Calculated properties

We ran PET-OMat-S (machine-learned potential) on marcasite FeS2 [Pnnm] (-1.5% biaxial strain in the (001) plane) and found that its energy relative to the unstrained cell is 7.128 meV/atom and its mean in-plane stress, positive in tension is -5.778 GPa.

When InAlAsSb [#25] ((001) in-plane biaxial strain of -0.5%) is calculated with DFT-PBE, the energy relative to the unstrained cell is 0.445 meV/atom and the mean in-plane stress, positive in tension is -0.383 GPa.

When Si4CSn3 [#6] (uniaxial [010] strain of +2%) is calculated with PET-MAD-S 1.6 (machine-learned potential), the energy relative to the unstrained cell is 2.273 meV/atom and the uniaxial stress, positive in tension is 1.644 GPa.

We ran DFT-PBEsol on Hf2ZrTiO8 [P-42m] (+1.5% uniaxial strain along [100]) and found that its energy relative to the unstrained cell is 2.173 meV/atom and its uniaxial stress, positive in tension is 4.484 GPa.